Computed values

transition-state theory on rev-vdW-DF2//r2SCAN+rVV10 run on amorphous SiO2 with 4.1 OH/nm², reaction O-H* + RuO4 → O-RuO3(OH)* at a full inhibitor layer of acetic acid (bound by AcOH + OH* → C2H3O2* + H2O; 3.4 per nm²), less one molecule per cell,, 1.45 nm² supercell, gas pressure 10 Pa (remark: not checked against measurements; one patch of a glass that a learned potential made; the slab has a lower form; with estimated vibrations) finished: log10 of the rate constant of the reaction from the adsorbed state in s⁻¹ (250 °C) = 0.4